First-principles data

At the r2SCAN+U level, α-Fe2O(PO4) shows a ν (strongest IR line) of 1001 1/cm, an IIR of the most intense line of 1377 km/mol per formula unit, a ΣI_IR/V (all modes) of 82.47 km/mol per Å³, a fraction of the total IR intensity in the strongest line of 19 % and a maximum zone-center phonon frequency without the nonanalytic correction of 1128 1/cm.
At the DFT-r2SCAN level, Ba3Fe3SbSi2O14 (P321) shows a ν (strongest IR line) of 842 1/cm, an IIR of the most intense line of 3016 km/mol per formula unit, a ΣI_IR/V (all modes) of 53.33 km/mol per Å³, a fraction of the total IR intensity in the strongest line of 17 % and a maximum zone-center phonon frequency without the nonanalytic correction of 988 1/cm.
At the r2SCAN+U level, melilite-type Ba2ZnGe2O7 (remark: with a line 81% as strong at 690 cm⁻¹) shows a ν (strongest IR line) of 307 1/cm.
At the r2SCAN+U level, Cr1 K1 O8 S2 (C2/m, No. 12) shows a ν (strongest IR line) of 998 1/cm, an IIR of the most intense line of 3023 km/mol per formula unit, a ΣI_IR/V (all modes) of 57.00 km/mol per Å³, a fraction of the total IR intensity in the strongest line of 33 % and a maximum zone-center phonon frequency without the nonanalytic correction of 1289 1/cm.
At the DFT-r2SCAN level, Ba1 Fe2 O4 (P63, No. 173) (remark: with a line 92% as strong at 655 cm⁻¹) shows a ν (strongest IR line) of 617 1/cm.